Computed values

- HfF₄ (100) surface, ligand transfer F* + SiCl4 → Cl* + SiFCl3, which hands Cl to a top Hf atom (originally bonded to 6 F; already with 1 Cl in place of as many F), 1.52 nm^2 surface supercell: r2SCAN+rVV10 interatomic Cl-Hf distance in the activated complex (bond made by the reaction) 2.66 Å, interatomic Si-F distance in the activated complex (bond made by the reaction) 1.86 Å, interatomic Si-Cl distance in the activated complex (bond cleaved by the reaction) 2.38 Å, ν_imag of the transition state (lower bound) 74 1/cm